Computed values

Formula & Symmetry & experimental value & Theory & Result \\
\hline
NaBeB3O6 & C2221 & - & PBEsol & calculated density 2.18 g cm⁻³; energy relative to competing phases 86 meV/atom \\
Fe3As & P63/mmc & - & r2SCAN & calculated density 7.98 g cm⁻³; energy relative to competing phases 42 meV/atom; energy of cohesion 4.23 eV atom⁻¹; density of states at the Fermi energy 0.53 per eV per atom \\
ErScNi & Pnma & - & r2SCAN & calculated density 7.36 g cm⁻³; energy relative to competing phases -5 meV/atom; density of states at the Fermi energy 0.95 per eV per atom \\
LiBiTeI2 & P3m1 & - & r2SCAN+rVV10 & calculated density 5.45 g cm⁻³; energy relative to competing phases 47 meV/atom; energy of cohesion 2.66 eV atom⁻¹ \\
EuAg3MgIr3(SO4)8 & C2/m & - & r2SCAN & calculated density 5.07 g cm⁻³; energy relative to competing phases 25 meV/atom; energy of cohesion 4.46 eV atom⁻¹ \\
K4SnS4 & P-421c & - & r2SCAN+rVV10 & calculated density 2.46 g cm⁻³; energy relative to competing phases 20 meV/atom; energy of cohesion 3.39 eV atom⁻¹ \\
LiGaSiTeSe3 & P1 & - & r2SCAN+rVV10 & calculated density 4.38 g cm⁻³; energy relative to competing phases 12 meV/atom; energy of cohesion 3.58 eV atom⁻¹ \\
LiThTl2 & Fm-3m & - & BEEF-vdW & calculated density 9.85 g cm⁻³; density of states at the Fermi energy 0.73 per eV per atom \\
α-stannous oxide & - & density = 6.45 g/cm³ (tetragonal, 298 K), cohesive energy = 837.1 kJ/mol (atomisation enthalpy at 298 K) & r2SCAN & calculated density 6.25 g cm⁻³; energy relative to competing phases 41 meV/atom; energy of cohesion 4.41 eV atom⁻¹ \\
ZrNi4Ge2 & P42/mnm & - & LDA & calculated density 8.86 g cm⁻³; energy relative to competing phases 32 meV/atom; density of states at the Fermi energy 0.73 per eV per atom \\
CaNb3O6 & P6322 & - & r2SCAN & calculated density 5.13 g cm⁻³; energy relative to competing phases 48 meV/atom; energy of cohesion 6.69 eV atom⁻¹; density of states at the Fermi energy 0.30 per eV per atom \\
LiPdF6 & R-3 & - & r2SCAN+rVV10 & calculated density 4.24 g cm⁻³; energy relative to competing phases -8 meV/atom; energy of cohesion 3.18 eV atom⁻¹ \\
Sn3B2S6 & R-3m & - & PBEsol & calculated density 4.03 g cm⁻³; energy relative to competing phases 191 meV/atom; density of states at the Fermi energy 0.17 per eV per atom \\
KPa2ZrP4 & R-3m & - & r2SCAN & calculated density 6.27 g cm⁻³; energy relative to competing phases 16 meV/atom; energy of cohesion 5.38 eV atom⁻¹; density of states at the Fermi energy 0.39 per eV per atom \\
PtReN2 & P-6m2 & - & r2SCAN & calculated density 15.28 g cm⁻³; energy relative to competing phases -118 meV/atom; energy of cohesion 5.93 eV atom⁻¹; density of states at the Fermi energy 0.13 per eV per atom \\
Ba3VSe5 & Pnma & - & r2SCAN+rVV10 & calculated density 5.17 g cm⁻³; energy relative to competing phases -4 meV/atom; energy of cohesion 4.69 eV atom⁻¹ \\
CuS4O13 & P-1 & - & r2SCAN+U+rVV10 & calculated density 2.85 g cm⁻³; energy relative to competing phases 6 meV/atom \\
lithium antimonate & R-3 & - & r2SCAN+rVV10 & calculated density 5.27 g cm⁻³; energy relative to competing phases 32 meV/atom; energy of cohesion 4.44 eV atom⁻¹ \\
HfZr2Cl6 & Cm & - & r2SCAN+rVV10 & calculated density 5.00 g cm⁻³; energy relative to competing phases 1 meV/atom; energy of cohesion 4.92 eV atom⁻¹ \\
PoS2 & P-3m1 & - & rev-vdW-DF2 & calculated density 5.80 g cm⁻³ \\
Na2CaPt2 & I4/mmm & - & r2SCAN & calculated density 7.72 g cm⁻³; energy relative to competing phases 228 meV/atom; energy of cohesion 3.51 eV atom⁻¹; density of states at the Fermi energy 0.23 per eV per atom \\
molybdenum borosilicide & I4/mcm & density = 8.8 g/cm³ (T2, tetragonal D8) & r2SCAN & calculated density 8.74 g cm⁻³; energy relative to competing phases 3 meV/atom; energy of cohesion 6.07 eV atom⁻¹; density of states at the Fermi energy 0.57 per eV per atom \\
ScNb2AlB4 & P63/mmc & - & r2SCAN & calculated density 5.39 g cm⁻³; energy relative to competing phases 49 meV/atom; energy of cohesion 6.46 eV atom⁻¹; density of states at the Fermi energy 0.14 per eV per atom \\
Ba2InN & Cmcm & - & r2SCAN+rVV10 & calculated density 5.68 g cm⁻³; energy relative to competing phases 82 meV/atom; energy of cohesion 3.57 eV atom⁻¹; density of states at the Fermi energy 0.43 per eV per atom \\